{"compound": "amorphous ternary oxide containing indium and zinc in a mole ratio of 5 to 1", "system": "In atom (neighbours O at 2.05, 2.05, 2.06 and 2.18 Å; nearest metal In at 3.16 Å; 2.43 Å from the defect) at an O vacancy (charge +2; the missing O was bonded to 4 In; nearest metals In at 2.4 Å, In at 2.4 Å, In at 2.5 Å, In at 2.6 Å and Zn at 3.7 Å)", "method": "LAK ΔSCF on r2SCAN geometries", "remark": "not checked against measurements; a learned potential made the glass; without the cell's charged background, about 0.2 eV higher per unit of positive charge", "core-level In 3d binding-energy shift (relative to its element's mean in the defect-free film) [eV]": 0.75}
{"compound": "amorphous In-Zn oxide (In:Zn = 1:2)", "system": "In atom (with a share of the trapped electrons; neighbours O at 2.11, 2.15, 2.26 and 2.31 Å; nearest metal In at 2.86 Å; 4.88 Å from the defect) at interstitial H (charge -1; as a hydroxyl; nearest metals Zn at 2.2 Å, Zn at 2.2 Å, Zn at 2.6 Å, In at 2.7 Å and In at 2.9 Å)", "method": "HSE06 ΔSCF on r2SCAN geometries", "remark": "not checked against measurements; a learned potential made the glass; it may ionize in a larger cell; metals trap two of the electrons, and in HSE06 such forms are almost never as stable as charge +1; without the cell's charged background, about 0.2 eV higher per unit of positive charge", "core-level In 3d binding-energy shift (relative to its element's mean in the defect-free film) [eV]": -0.69}
{"compound": "amorphous In-Ga-Zn-O (In:Ga:Zn = 2:1:3)", "system": "In atom (with a share of the trapped electrons; neighbours O at 2.12, 2.37, 2.39, 2.40 and 2.50 Å; nearest metal Zn at 2.70 Å; 2.66 Å from the defect) at interstitial H (charge -1; as a hydroxyl; nearest metals Zn at 2.5 Å, Zn at 2.5 Å, In at 2.7 Å, Ga at 2.7 Å and Zn at 3.2 Å)", "method": "LAK ΔSCF on r2SCAN geometries", "remark": "not checked against measurements; a learned potential made the glass; it may ionize in a larger cell; metals trap two of the electrons, and in HSE06 such forms are almost never as stable as charge +1; without the cell's charged background, about 0.2 eV higher per unit of positive charge", "core-level In 3d binding-energy shift (relative to its element's mean in the defect-free film) [eV]": -0.65}
{"compound": "amorphous In-Ga-Zn oxide (In:Ga:Zn = 5:1:6)", "system": "In atom (neighbours O at 2.11, 2.16, 2.17 and 2.21 Å; H at 1.77 Å; nearest metal Zn at 2.98 Å; 1.77 Å from the defect) at an O vacancy holding two H (charge 0; as two H on metals; the missing O was bonded to 1 In and 2 Zn; nearest metals Zn at 1.9 Å, In at 2.1 Å, Zn at 2.1 Å, Zn at 2.8 Å and Zn at 3.0 Å)", "method": "LAK ΔSCF on r2SCAN geometries", "remark": "not checked against measurements; a learned potential made the glass; includes a lasting rearrangement of the glass", "core-level In 3d binding-energy shift (relative to its element's mean in the defect-free film) [eV]": -0.04}
{"compound": "amorphous In-Ga-Zn-O (In:Ga:Zn = 3:2:1)", "system": "In atom (with a share of the trapped electrons; neighbours O at 2.08, 2.13 and 2.18 Å; nearest metal In at 2.95 Å; 4.0 Å from the defect) at an O vacancy holding one H (charge -1; as H on metal; the missing O was bonded to 2 In, 1 Ga and 1 Zn; nearest metals Ga at 1.9 Å, Zn at 2.1 Å, In at 2.2 Å, In at 2.4 Å and In at 3.6 Å)", "method": "LAK ΔSCF on r2SCAN geometries", "remark": "not checked against measurements; a learned potential made the glass; it may ionize in a larger cell; metals trap two of the electrons, and in HSE06 such forms are almost never as stable as charge +1; without the cell's charged background, about 0.2 eV higher per unit of positive charge", "core-level In 3d binding-energy shift (relative to its element's mean in the defect-free film) [eV]": -0.87}
{"compound": "amorphous ternary oxide containing indium and zinc in a mole ratio of 1 to 5", "system": "In atom (with a share of the trapped electrons; neighbours O at 2.11, 2.21, 2.21 and 2.57 Å; nearest metal Zn at 2.55 Å; 3.24 Å from the defect) at interstitial H (charge -1; as a hydroxyl; nearest metals Zn at 2.4 Å, Zn at 2.4 Å, Zn at 2.7 Å, Zn at 2.7 Å and Zn at 3.0 Å)", "method": "HSE06 ΔSCF on r2SCAN geometries", "remark": "not checked against measurements; a learned potential made the glass; it may ionize in a larger cell; metals trap two of the electrons, and in HSE06 such forms are almost never as stable as charge +1; includes a lasting rearrangement of the glass; without the cell's charged background, about 0.2 eV higher per unit of positive charge", "core-level In 3d binding-energy shift (relative to its element's mean in the defect-free film) [eV]": -0.42}
{"compound": "amorphous In-Ga-Zn-O (In:Ga:Zn = 4:1:1)", "system": "In atom (with a share of the trapped electrons; neighbours O at 2.17, 2.18, 2.20 and 2.26 Å; H at 2.12 Å; nearest metal In at 2.69 Å; 1.79 Å from the defect) at an O vacancy holding one H (charge -1; as H on metal; the missing O was bonded to 4 In; nearest metals In at 1.8 Å, In at 2.1 Å, In at 2.5 Å, In at 2.5 Å and Ga at 3.4 Å)", "method": "HSE06 ΔSCF on r2SCAN geometries", "remark": "not checked against measurements; a learned potential made the glass; it may ionize in a larger cell; metals trap two of the electrons, and in HSE06 such forms are almost never as stable as charge +1; without the cell's charged background, about 0.2 eV higher per unit of positive charge", "core-level In 3d binding-energy shift (relative to its element's mean in the defect-free film) [eV]": -0.06}
{"compound": "zinc-blende InP", "space_group": "F-43m", "system": "P on In's site next to P on In's site, charge +2, atom: In with 4 P at 2.53 to 2.65 Å, 4.1 Å from the defect", "method": "r2SCAN ΔSCF", "remark": "such values missed their lab check, which had only other elements; one k-point can split like atoms by about 0.3 eV", "core-level In 3d binding-energy shift (relative to the perfect crystal) [eV]": 0.71, "initial-state part of the In 3d shift (relative to the perfect crystal) [eV]": 0.73, "final-state (screening) part of the In 3d shift (relative to the perfect crystal) [eV]": -0.02}